DFT results

Formula  Space group  System  Method  Result
orthorhombic NbSi$_{6}$Ti$_{2}$ (010) surface  C222  terminated by Nb over 2 Si  r²SCAN  work function 3.45 eV
hexagonal Fe$_{2}$ILa$_{2}$ (10$\bar{1}$3) surface  P6$_{3}$/mmc  terminated by LaFe over LaFe and I  r²SCAN+rVV10  surface energy 1.04 J/m2